Relaxed structures from a DFT study of these cases:
- an O vacancy with added F near the interface of Al2O3 on In-terminated InAs(001)
- an O vacancy near the interface of Al2O3 on In-terminated InAs(001)

They can include metastable forms and reference structures, such as a clean host or a free molecule. Learned potentials proposed many of the starting structures, and made any amorphous part.

A periodic cell (Al62As40FH2In48O103, charge +1), relaxed in HSE06:
256
Lattice="12.2171 0 0 0 12.2171 0 -0.1269 -0.2775 28.9809" pbc="T T T"
In 3.281 5.46 0.036
In 2.67 0.165 0.32
In 6.324 8.748 0.49
In 6.144 3.003 0.629
In 8.968 6.139 0.557
In 11.946 9.025 0.555
In 9.275 11.794 0.624
As 1.419 4.163 1.468
As 4.492 7.298 1.656
As 1.493 10.552 1.798
As 10.763 1.301 1.896
As 4.425 1.441 1.859
As 7.458 10.562 1.999
As 7.594 4.552 2.114
As 10.656 7.377 2.1
In 0.112 5.763 3.25
In 3.051 8.931 3.211
In 2.902 2.96 3.338
In 9.187 2.889 3.363
In 9.083 8.998 3.433
In 5.939 12.113 3.426
In 5.961 6.004 3.488
In 0.06 12.031 3.45
As 1.566 7.384 4.793
As 7.617 1.349 4.866
As 4.481 4.383 4.927
As 10.763 4.354 4.88
As 4.512 10.436 4.865
As 10.688 10.495 4.911
As 1.543 1.361 4.95
As 7.58 7.473 4.965
In 0.012 8.892 6.343
In 6.081 2.853 6.396
In 9.181 5.887 6.361
In 3.051 11.987 6.413
In 9.136 12.019 6.402
In -0.021 2.832 6.459
In 3.034 5.939 6.451
In 6.08 8.999 6.455
As 4.612 1.268 7.941
As 1.542 4.346 7.95
As 7.645 4.363 7.903
As 10.731 7.368 7.918
As 1.517 10.441 7.902
As 10.657 1.308 7.955
As 4.608 7.423 7.973
As 7.642 10.493 7.965
In 3.062 2.79 9.436
In 9.185 8.901 9.409
In 3.097 8.989 9.438
In -0.006 11.976 9.413
In 9.127 2.835 9.463
In 0.02 5.831 9.475
In 6.143 5.86 9.469
In 6.143 12.003 9.52
As 1.642 7.359 10.905
As 10.713 10.44 10.926
As 1.52 1.269 10.982
As 4.616 4.266 10.968
As 10.724 4.27 11.006
As 7.711 7.359 10.972
As 4.599 10.478 11.037
As 7.657 1.323 11.061
In 0.118 8.913 12.319
In 3.145 5.842 12.459
In 9.266 5.849 12.509
In 6.123 8.836 12.47
In 9.224 11.955 12.487
In 3.079 12.052 12.539
In -0.037 2.696 12.565
In 6.065 2.784 12.605
As 10.874 7.457 13.861
As 7.553 10.522 13.921
As 7.747 4.255 14.022
As 1.444 4.408 13.984
As 4.827 7.125 14.01
As 1.598 10.367 13.959
As 10.844 1.019 14.197
As 4.534 1.288 14.235
H 8.304 7.334 15.117
In 3.272 8.847 15.212
In 9.282 9.088 15.188
In 8.95 2.366 15.357
In 3.029 3.046 15.473
In 0.023 5.977 15.538
In 6.971 6.156 15.657
In 0.043 11.466 15.733
In 6.013 11.779 15.723
O 7.304 1.23 16.02
O 4.783 10.045 16.109
O 11.016 9.867 16.266
F 3.616 5.012 16.624
O 10.843 5.395 16.813
O 6.604 7.781 16.931
O 1.34 6.811 16.986
O 3.819 7.681 17.156
Al 5.185 8.742 17.217
O 8.288 10.101 17.228
O 1.194 0.138 17.268
O 2.369 2.64 17.388
O 8.954 2.725 17.381
O 8.047 5.367 17.527
O 9.492 7.953 17.574
O 1.52 9.73 17.568
Al 2.907 6.225 17.706
Al 9.631 6.167 17.686
Al 7.231 1.396 17.777
O 11.446 1.9 17.836
O 6.015 0.085 17.946
Al 10.69 9.3 17.88
Al 0.895 1.725 17.983
Al 7.798 8.555 17.963
Al 1.19 8.161 18.129
Al 1.835 11.188 18.439
Al 8.186 3.862 18.459
O 8.613 0.609 18.58
O 5.847 9.611 18.59
Al 8.679 11.124 18.578
Al 9.971 1.876 18.739
O 6.695 2.872 18.663
O 10.429 10.79 18.808
O 11.837 8.432 18.928
O 3.446 11.385 18.916
Al 2.884 3.206 19.008
O 2.534 4.939 19.02
Al 5.122 11.218 18.973
O 2.333 7.418 19.277
O 5.509 5.168 19.417
O 9.756 5.925 19.424
O 7.517 7.685 19.494
O 1.551 2.201 19.638
O 9.154 3.18 19.828
O 8.052 10.147 19.887
O 0.762 11.637 19.916
Al 5.785 3.576 20.032
Al 6.243 6.55 20.033
O 4.21 2.693 20.077
Al 11.176 11.615 20.189
O 10.575 1.032 20.334
O 0.078 6.194 20.303
O 5.15 7.901 20.349
Al 6.492 9.207 20.332
Al 10.935 5.074 20.431
O 11.472 3.461 20.464
Al 1.797 5.723 20.476
Al 11.552 7.845 20.605
Al 3.436 7.967 20.551
Al 8.907 6.702 20.842
O 5.517 10.795 20.754
O 9.826 8.199 21.001
Al 0.737 2.856 21.065
O 2.904 9.485 21.234
Al 10.027 2.479 21.375
O 7.335 6.143 21.361
Al 8.906 9.783 21.439
Al 1.5 0.012 21.46
O 2.986 6.563 21.502
O 10.575 10.594 21.527
O 3.258 0.139 21.606
Al 4.186 1.702 21.638
O 6.643 3.625 21.574
O 1.632 4.273 21.605
O 5.878 1.13 21.654
O 10.004 5.575 21.827
O 0.275 8.315 21.949
Al 4.028 10.704 21.923
O 7.308 8.877 21.99
O 0.772 1.46 22.131
O 8.714 1.737 22.342
O 8.232 11.251 22.267
Al 6.553 11.808 22.27
Al 1.607 9.395 22.522
O 0.8 10.994 22.484
Al 7.022 2.231 22.609
Al 7.003 5.168 22.791
O 3.759 2.737 22.931
O 10.937 3.038 22.915
O 5.189 5.196 22.998
Al 3.944 6.447 22.969
O 4.781 7.939 23.121
Al 11.38 10.821 23.115
O 5.319 10.967 23.155
Al 8.933 0.245 23.431
Al 1.426 4.62 23.381
O 0.069 5.67 23.39
Al 6.477 8.168 23.421
O 10.794 0.269 23.51
O 8.41 4.37 23.539
Al 10.392 5.028 23.555
O 2.982 10.44 23.594
Al 12.01 1.758 23.666
O 7.119 0.617 23.78
Al -0.017 7.478 23.799
O 1.769 8.265 23.824
Al 4.715 3.76 23.925
O 7.146 6.634 24.029
O 2.778 5.598 24.06
O 6.272 2.884 24.167
O 11.48 9.405 24.154
O 0.994 3.186 24.295
O 10.425 6.783 24.272
Al 4.241 11.327 24.455
O 8.885 11.335 24.913
O 4.461 0.706 25.045
O 6.517 9.101 24.985
Al 2.639 9.2 25.067
O 0.572 0.941 25.243
Al 8.329 3.67 25.151
Al 6.45 1.319 25.327
O 10.05 4.194 25.338
Al 7.453 10.476 25.549
O 4.466 4.552 25.558
Al 3.371 5.975 25.738
O 0.371 7.556 25.667
Al 7.27 6.419 25.815
O 3.549 7.773 25.755
O 4.177 10.174 25.789
O 8.146 2.037 25.882
Al 1.267 2.49 25.887
Al 11.963 9.297 25.886
Al 10.41 6.911 26.004
O 1.407 10.183 25.993
O 7.218 4.64 26.181
Al 5.167 8.459 26.204
O 6.416 11.752 26.208
O 11.356 10.951 26.387
Al 0.651 11.81 26.41
O 8.718 7.11 26.497
Al 9.673 11.191 26.518
Al 4.066 1.404 26.618
O 5.804 6.896 26.602
O 5.605 2.259 26.692
O 2.737 2.4 26.705
Al 5.627 4.047 26.779
Al 10.879 4.066 26.873
O 10.698 8.459 26.873
O 8.413 9.974 26.925
O 0.168 3.173 27.048
O 11.389 5.75 27.041
O 2.278 5.692 27.089
Al 5.086 11.004 27.116
Al 0.735 6.641 27.157
Al 8.698 1.798 27.597
O 4.014 -0.008 27.737
O 9.454 0.209 27.694
O 5.482 9.43 27.741
Al 9.106 8.578 27.751
O 10.052 2.889 27.913
O 0.947 0.371 27.995
H 9.165 5.051 28.074
O 4.992 4.249 28.412
O 0.93 7.639 28.516
O 7.51 1.643 28.818
In 11.937 2.068 28.815
O 8.038 7.736 28.936
O 10.042 9.72 28.959

A periodic cell (Al62As40FH2In48O103, charge -1), relaxed in HSE06:
256
Lattice="12.2171 0 0 0 12.2171 0 -0.1269 -0.2775 28.9809" pbc="T T T"
In 3.266 5.482 0.023
In 2.661 0.173 0.323
In 6.313 8.765 0.483
In 11.941 9.025 0.547
In 6.125 3.029 0.629
In 8.96 6.138 0.555
In 9.282 11.798 0.652
As 1.426 4.168 1.462
As 4.495 7.303 1.649
As 1.497 10.547 1.789
As 10.777 1.306 1.906
As 4.426 1.444 1.852
As 7.457 10.562 2.002
As 7.597 4.553 2.115
As 10.66 7.372 2.089
In 3.063 8.936 3.217
In 2.917 2.968 3.341
In 0.121 5.767 3.254
In 9.199 2.896 3.376
In 9.095 8.997 3.434
In 5.949 12.124 3.432
In 5.97 6.014 3.493
In 0.078 12.029 3.458
As 1.588 7.378 4.786
As 7.638 1.346 4.864
As 1.572 1.358 4.942
As 4.507 4.378 4.923
As 10.787 4.351 4.881
As 4.535 10.435 4.861
As 10.71 10.484 4.903
As 7.598 7.473 4.959
In 6.117 2.855 6.416
In 9.203 5.891 6.368
In 0.043 8.889 6.355
In 3.086 11.992 6.423
In 9.165 12.012 6.407
In 0.019 2.83 6.467
In 3.055 5.929 6.459
In 6.109 9 6.467
As 4.652 1.262 7.941
As 10.704 1.289 7.936
As 7.692 4.359 7.906
As 10.767 7.356 7.91
As 1.559 10.437 7.892
As 1.584 4.332 7.956
As 4.646 7.403 7.957
As 7.677 10.489 7.966
In 9.231 8.896 9.418
In 3.145 8.974 9.434
In 0.046 11.972 9.426
In 3.123 2.789 9.472
In 9.206 2.833 9.466
In 0.043 5.806 9.493
In 6.165 5.837 9.491
In 6.191 12.008 9.546
As 7.763 7.338 10.947
As 1.669 7.352 10.867
As 10.764 10.435 10.924
As 1.553 1.276 10.98
As 7.729 1.34 11.035
As 4.674 4.249 11
As 10.82 4.207 11.033
As 4.651 10.45 11.019
In 0.152 8.881 12.324
In 3.132 5.832 12.462
In 9.28 5.767 12.48
In 6.206 8.829 12.484
In 3.123 12.042 12.51
In 9.337 12.027 12.487
In 0.102 2.699 12.708
In 6.197 2.792 12.665
As 10.938 7.323 13.795
As 7.676 10.559 13.848
As 4.904 7.059 13.933
As 1.639 10.353 13.942
As 1.685 4.315 14.105
As 7.787 4.346 14.112
As 4.568 1.271 14.152
As 10.946 0.976 14.27
In 9.338 8.961 15.007
In 3.394 8.818 15.051
In 9.017 2.39 15.332
In 0.082 5.865 15.53
H 8.138 7.795 15.627
In 6.034 11.797 15.574
In 3.711 3.359 15.664
In 0.155 11.267 15.884
O 7.354 1.213 15.96
O 4.945 9.982 15.97
In 6.157 5.355 16.116
O 10.958 9.764 16.243
F 3.264 5.396 16.599
O 10.895 5.068 16.71
O 1.108 6.979 17.041
O 6.355 7.424 17.031
O 3.63 7.91 17.107
O 1.263 0.283 17.248
Al 5.173 8.716 17.181
O 8.948 2.644 17.398
O 2.496 2.803 17.373
O 9.651 7.614 17.538
O 8.501 9.741 17.454
O 1.313 9.953 17.538
O 8.055 5.237 17.594
Al 9.735 5.876 17.63
Al 7.907 8.044 17.618
Al 7.275 1.345 17.718
Al 2.688 6.494 17.763
Al 10.418 9.245 17.839
O 6.044 0.047 17.877
Al 0.968 1.892 17.882
O 11.495 1.973 17.889
Al 1.01 8.371 18.109
O 8.633 0.521 18.524
Al 8.198 3.752 18.522
Al 1.812 11.34 18.456
O 5.755 9.622 18.555
Al 8.643 11.031 18.621
Al 9.994 1.8 18.731
O 6.702 2.777 18.692
O 10.408 10.791 18.801
Al 5.11 11.232 18.92
O 3.432 11.424 18.921
Al 2.905 3.352 19.005
O 11.709 8.541 18.967
O 2.499 5.091 19.064
O 2.235 7.633 19.237
O 5.535 5.12 19.345
O 9.778 5.787 19.41
O 7.556 7.664 19.386
O 1.571 2.315 19.594
O 9.151 3.068 19.86
Al 6.248 6.542 19.914
O 0.754 11.672 19.943
Al 5.798 3.546 20.018
O 7.974 10.26 20.003
O 4.193 2.75 20.101
Al 6.504 9.199 20.21
Al 11.161 11.575 20.173
O 0.05 6.247 20.345
O 5.14 7.872 20.286
O 10.584 0.997 20.352
O 11.46 3.47 20.542
Al 10.949 5.087 20.504
Al 1.743 5.756 20.536
Al 3.421 8.03 20.487
Al 11.507 7.91 20.607
Al 8.882 6.683 20.738
O 5.494 10.816 20.727
Al 0.76 2.872 21.039
O 9.772 8.185 20.991
O 2.896 9.515 21.241
O 7.311 6.128 21.278
Al 10.027 2.439 21.382
Al 1.472 0.03 21.484
O 2.957 6.639 21.467
Al 8.858 9.766 21.464
O 10.547 10.572 21.532
O 3.231 0.168 21.613
Al 4.174 1.722 21.628
O 6.644 3.617 21.572
O 1.624 4.299 21.63
O 5.864 1.128 21.651
O 9.961 5.599 21.841
O 7.257 8.848 21.943
Al 4.026 10.742 21.873
O 0.234 8.351 21.969
O 0.766 1.497 22.135
Al 6.545 11.782 22.235
O 8.698 1.709 22.352
O 8.214 11.195 22.381
Al 1.597 9.415 22.523
O 0.775 11.01 22.5
Al 7.009 2.216 22.609
Al 6.997 5.183 22.733
O 3.757 2.74 22.942
Al 3.93 6.465 22.925
O 10.88 3.032 22.964
O 5.174 5.209 22.959
O 4.752 7.951 23.143
Al 11.348 10.82 23.109
O 5.29 10.978 23.134
Al 1.401 4.64 23.399
O 0.046 5.688 23.388
Al 6.454 8.181 23.388
Al 8.912 0.246 23.463
O 10.78 0.269 23.516
O 8.389 4.392 23.535
Al 10.334 5.038 23.555
O 2.947 10.458 23.605
Al 11.983 1.77 23.667
O 7.089 0.622 23.788
Al -0.048 7.5 23.79
O 1.737 8.284 23.828
Al 4.717 3.781 23.906
O 2.768 5.627 24.037
O 7.132 6.646 23.99
O 6.272 2.901 24.17
O 11.439 9.421 24.175
O 0.977 3.204 24.308
O 10.401 6.794 24.277
Al 4.219 11.339 24.434
O 4.445 0.709 25.047
O 6.514 9.12 24.963
O 8.879 11.377 24.964
Al 8.288 3.676 25.139
Al 2.616 9.222 25.058
O 0.552 0.952 25.25
Al 6.432 1.324 25.327
O 10.003 4.217 25.356
O 4.45 4.567 25.538
Al 7.444 10.493 25.547
Al 3.369 6.005 25.716
O 0.346 7.566 25.666
Al 7.251 6.432 25.777
O 3.519 7.801 25.762
O 4.172 10.189 25.776
O 8.127 2.047 25.89
Al 1.246 2.5 25.892
Al 11.942 9.305 25.895
Al 10.389 6.913 26.006
O 1.387 10.194 26.002
O 7.191 4.658 26.171
Al 5.15 8.482 26.174
O 6.407 11.765 26.218
O 11.341 10.954 26.423
Al 0.633 11.819 26.416
O 8.692 7.12 26.485
Al 4.046 1.411 26.614
O 5.776 6.908 26.551
Al 9.658 11.196 26.556
O 5.581 2.272 26.685
O 2.716 2.406 26.713
Al 5.604 4.06 26.764
Al 10.85 4.074 26.878
O 10.679 8.456 26.885
O 8.391 9.976 26.933
O 0.143 3.183 27.049
O 11.376 5.755 27.041
O 2.27 5.701 27.064
Al 0.724 6.645 27.144
Al 5.071 11.013 27.107
Al 8.68 1.809 27.604
O 3.997 -0.002 27.732
O 9.436 0.22 27.724
O 5.47 9.436 27.726
Al 9.086 8.579 27.751
O 10.035 2.896 27.926
O 0.937 0.383 27.998
H 9.15 5.072 28.058
O 4.978 4.269 28.399
O 0.927 7.635 28.509
O 7.483 1.667 28.813
In 11.931 2.083 28.823
O 8.024 7.736 28.935
O 10.033 9.727 28.957

A periodic cell (Al62As40FH2In48O103, net moment 1 μB), relaxed in HSE06:
256
Lattice="12.2171 0 0 0 12.2171 0 -0.1269 -0.2775 28.9809" pbc="T T T"
In 3.267 5.467 0.03
In 2.656 0.178 0.325
In 6.314 8.754 0.489
In 6.129 3.016 0.633
In 8.961 6.139 0.553
In 11.944 9.035 0.562
In 9.274 11.797 0.647
As 1.417 4.16 1.459
As 4.487 7.297 1.645
As 1.496 10.554 1.796
As 10.769 1.303 1.899
As 4.421 1.44 1.855
As 7.453 10.557 2.001
As 7.594 4.552 2.109
As 10.659 7.37 2.088
In 0.11 5.755 3.249
In 3.053 8.927 3.208
In 2.899 2.956 3.337
In 9.186 2.885 3.362
In 9.084 8.986 3.428
In 5.936 12.112 3.428
In 5.959 6.004 3.482
In 0.062 12.027 3.453
As 1.572 7.373 4.779
As 7.621 1.34 4.856
As 1.551 1.351 4.945
As 10.768 4.342 4.875
As 4.487 4.373 4.912
As 4.516 10.426 4.858
As 10.696 10.478 4.896
As 7.586 7.459 4.955
In 0.02 8.878 6.339
In 6.083 2.841 6.392
In 3.039 5.925 6.441
In 9.184 5.871 6.36
In 6.091 8.988 6.446
In 3.056 11.973 6.414
In 9.141 11.998 6.387
In -0.015 2.817 6.457
As 4.626 1.246 7.932
As 10.669 1.273 7.935
As 1.556 4.327 7.936
As 7.654 4.339 7.897
As 10.74 7.35 7.904
As 1.53 10.419 7.897
As 4.625 7.4 7.951
As 7.657 10.471 7.954
In 3.071 2.764 9.427
In 9.135 2.789 9.446
In 9.2 8.879 9.404
In 3.127 8.966 9.425
In 0.003 11.949 9.412
In 0.031 5.81 9.461
In 6.151 5.84 9.462
In 6.158 11.977 9.512
As 1.671 7.331 10.879
As 10.723 10.413 10.933
As 1.531 1.244 10.97
As 4.632 4.237 10.956
As 10.748 4.217 10.966
As 7.72 7.338 10.965
As 4.63 10.444 11.033
As 7.68 1.276 11.059
In 0.165 8.897 12.294
In 3.159 5.811 12.446
In 9.256 5.764 12.451
In 6.159 8.822 12.492
In 9.243 11.925 12.519
In 3.082 12.008 12.518
In -0.032 2.655 12.568
In 6.086 2.748 12.586
As 10.963 7.31 13.76
As 7.764 4.205 14.013
As 1.474 4.369 13.972
As 4.834 7.097 14.004
As 1.612 10.337 13.969
As 7.607 10.471 13.989
As 10.876 0.98 14.221
As 4.53 1.269 14.206
H 8.291 7.28 15.047
In 9.416 8.937 15.021
In 3.282 8.811 15.218
In 8.975 2.329 15.356
In 3.065 3.044 15.486
In 0.052 5.905 15.546
In 6.941 6.124 15.604
In 5.978 11.794 15.697
In 0.066 11.411 15.769
O 7.315 1.202 16.009
O 4.79 10.037 16.096
O 11.025 9.8 16.225
F 3.587 5.048 16.637
O 10.914 5.233 16.829
O 6.601 7.77 16.896
O 1.319 6.845 16.976
O 3.834 7.696 17.182
Al 5.204 8.757 17.224
O 1.197 0.157 17.288
O 2.368 2.663 17.398
O 8.93 2.686 17.39
O 9.532 7.784 17.445
O 8.536 9.952 17.422
O 8.065 5.323 17.51
O 1.512 9.76 17.585
Al 9.688 6.039 17.655
Al 2.88 6.268 17.711
Al 7.239 1.383 17.765
Al 10.507 9.329 17.824
O 6.009 0.087 17.931
O 11.441 1.913 17.867
Al 7.886 8.378 17.885
Al 0.892 1.745 17.989
Al 1.104 8.197 18.113
Al 8.167 3.834 18.462
Al 1.831 11.21 18.462
O 8.599 0.598 18.604
O 5.842 9.642 18.59
O 6.678 2.853 18.667
Al 8.704 11.12 18.69
Al 9.961 1.862 18.756
O 10.464 10.826 18.836
O 11.736 8.458 18.882
O 3.442 11.419 18.935
Al 2.878 3.239 19.013
O 2.527 4.974 19.028
Al 5.116 11.237 18.974
O 2.277 7.461 19.269
O 5.532 5.174 19.412
O 9.758 5.914 19.418
O 7.534 7.699 19.48
O 1.547 2.232 19.647
O 9.14 3.169 19.835
O 0.774 11.66 19.948
Al 5.785 3.581 20.033
Al 6.242 6.567 20.03
O 8.022 10.231 20.001
O 4.203 2.716 20.086
Al 11.192 11.626 20.217
O 0.062 6.228 20.3
O 5.147 7.917 20.332
Al 6.5 9.236 20.314
O 10.572 1.039 20.362
Al 10.937 5.093 20.446
O 11.46 3.478 20.491
Al 1.78 5.762 20.473
Al 3.423 7.999 20.515
Al 11.528 7.89 20.57
Al 8.906 6.705 20.831
O 5.504 10.814 20.762
O 9.805 8.211 21.006
Al 0.736 2.881 21.07
O 2.899 9.507 21.228
Al 10.018 2.49 21.386
O 7.332 6.158 21.356
Al 1.5 0.04 21.487
O 2.984 6.598 21.482
Al 8.892 9.791 21.497
O 3.256 0.16 21.627
Al 4.186 1.718 21.642
O 6.64 3.636 21.579
O 1.621 4.308 21.606
O 10.564 10.61 21.554
O 5.878 1.14 21.664
O 9.989 5.584 21.831
O 0.259 8.352 21.918
Al 4.028 10.72 21.924
O 7.289 8.875 21.998
O 0.766 1.491 22.146
Al 6.555 11.816 22.286
O 8.707 1.743 22.357
O 8.227 11.239 22.36
Al 1.593 9.413 22.504
O 0.793 11.021 22.506
Al 7.016 2.244 22.62
Al 6.995 5.185 22.787
O 3.753 2.756 22.932
O 10.916 3.06 22.938
O 5.178 5.216 22.985
Al 3.935 6.47 22.953
O 4.767 7.959 23.133
Al 11.37 10.845 23.132
O 5.313 10.982 23.165
Al 1.414 4.649 23.381
O 0.056 5.696 23.384
Al 6.463 8.184 23.428
Al 8.926 0.268 23.472
O 10.788 0.292 23.533
O 8.399 4.387 23.545
Al 10.373 5.037 23.557
O 2.977 10.452 23.592
Al 11.999 1.784 23.678
O 7.106 0.643 23.798
Al -0.037 7.502 23.793
O 1.746 8.285 23.808
Al 4.707 3.784 23.921
O 2.771 5.624 24.05
O 7.13 6.647 24.03
O 6.263 2.909 24.174
O 11.46 9.416 24.155
O 0.985 3.216 24.301
O 10.408 6.797 24.27
Al 4.23 11.345 24.457
O 4.442 0.723 25.046
O 6.51 9.12 24.992
O 8.879 11.37 24.957
Al 2.622 9.218 25.052
O 0.567 0.966 25.247
Al 8.312 3.688 25.158
Al 6.438 1.338 25.339
O 10.031 4.216 25.351
O 4.455 4.573 25.553
Al 7.443 10.497 25.563
Al 3.363 5.999 25.731
O 0.361 7.574 25.659
O 3.53 7.796 25.75
Al 7.251 6.435 25.816
O 4.165 10.191 25.79
O 8.136 2.055 25.892
Al 1.256 2.517 25.892
Al 11.952 9.311 25.886
Al 10.391 6.923 26.001
O 1.395 10.202 25.98
O 7.201 4.659 26.185
Al 5.149 8.482 26.203
O 6.4 11.771 26.217
O 11.349 10.965 26.392
Al 0.642 11.828 26.408
O 8.7 7.123 26.495
Al 4.049 1.42 26.62
O 5.78 6.914 26.594
Al 9.666 11.195 26.553
O 5.588 2.275 26.692
O 2.728 2.428 26.709
Al 5.61 4.062 26.778
Al 10.861 4.085 26.886
O 10.678 8.474 26.86
O 8.393 9.984 26.943
O 0.152 3.194 27.049
O 11.379 5.77 27.039
O 2.266 5.708 27.076
Al 0.726 6.659 27.147
Al 5.069 11.019 27.121
Al 8.69 1.809 27.608
O 3.995 0.008 27.735
O 9.447 0.221 27.718
O 5.466 9.444 27.743
Al 9.095 8.586 27.755
O 10.042 2.901 27.924
O 0.941 0.386 27.99
H 9.159 5.071 28.057
O 4.982 4.263 28.409
O 0.923 7.669 28.496
O 7.49 1.656 28.814
In 11.936 2.082 28.822
O 8.031 7.74 28.936
O 10.041 9.731 28.951
